Computed values

crystal & space group & case & method & remark & result & experiment \\
\hline
hexagonal Ni$_3$Sn & - & - & DFT-PBEsol & - & unit-cell parameter a 5.231 Å; unit-cell parameter c 4.193 Å & a = 5.297 Å (LT, Mg3Cd type, XRD) \\
TaW$_2$CN$_2$ & No. 8 & P atom occupying a N lattice site (P$_\text{N}$) (next to 3 Ta and 3 W), 25% P & DFT-r2SCAN & - & N(E) within ~0.4 eV of E$_F$ 0.270 states/eV per atom & - \\
chalcopyrite ZnSnAs$_2$ & - & (110) surface, 4.1 Å film & DFT-HSE06 & - & computed lowest direct bandgap 1.878 eV & bulk ZnSnAs2 (I-42d): band gap = 0.7 eV \\
HfPtSe4 & P2/m & - & HSEsol & - & computed E$_g$ 0.48 eV & - \\
GeC & No. 187 & 2D sheet, 1 layer & rSCAN & - & CBM depth below vacuum 2.76 eV & - \\
Ga$_2$AlP$_3$ & No. 8 & neutral Ga vacancy (V$_\text{Ga}$), 30-atom cell & DFT (LDA) & doubtful: the moment doesn't fit the electron count, so bands are partly filled on this k-mesh & net magnetic moment of the simulation cell (spin only) 1.361 Bohr magnetons; largest on-site spin moment 0.339 Bohr magnetons & - \\
MnP-type PtSi & - & (100) surface, 5.7 Å film & DFT-PBE & - & average nearest-neighbor distance 2.394 Å; height difference between the highest and lowest nuclei in the film 4.638 Å; min. internuclear distance 2.378 Å & - \\
Al2PAs & P3m1 & (11-20) surface, 11.9 Å film & DFT-r2SCAN & doubtful: it includes the strain energy of another functional's geometry & surface energy per unit area 0.84 J m⁻² & - \\
BaCaAu$_2$Si$_2$ & No. 25 & neutral Ca vacancy (V$_\text{Ca}$), 24-atom cell & DFT-PBEsol & - & average outward movement of the atoms coordinating the defect site 0.217 Å; largest displacement of a host atom 0.511 Å & - \\
SrMg$_2$ & No. 194 & neutral Sr vacancy (V$_\text{Sr}$), 36-atom cell, Mg-rich & DFT-PBE & doubtful: it includes the strain energy of another functional's geometry & energy of formation 1.30 eV & - \\
Al$_4$As$_3$P & No. 215 & - & PET-MAD-S 1.6 (machine-learned potential) & - & modulus of rigidity (Hill average) 41.69 GPa; Hill-averaged Young's modulus 104.4 GPa; highest Gamma-point phonon wavenumber of the calculated cell 394.4 cm-1; AlP–AlAs mixing energy (F$\bar{4}$3m endmembers as reference) 5.120 meV/atom; polycrystalline Poisson's ratio ν (Hill average) 0.252; empirically predicted hardness H$_V$ 6.295 GPa & - \\
As$_2$Sb$_2$S$_3$Te$_3$ & No. 12 & (010) surface, 8.0 Å film & DFT-r2SCAN & doubtful: it includes the strain energy of another functional's geometry & surface energy per unit area 0.05 J m⁻² & - \\
Al4PAs2Sb & R3m & (11-20) surface, 8.2 Å film & revTPSS & - & valence band maximum below the vacuum level 5.24 eV & - \\
Li2TaNbO6 & R-3 & - & DFT-PBE & - & B$_0$ 143 GPa & - \\
1T-PtSe$_2$ & - & 2D sheet, 2 layers & DFT (LDA) & - & computed lowest direct bandgap 0.821 eV & - \\
Li$_4$Cl$_3$Br & No. 12 & (010) surface, 5.5 Å film & DFT-PBE & - & computed lowest direct bandgap 4.321 eV & - \\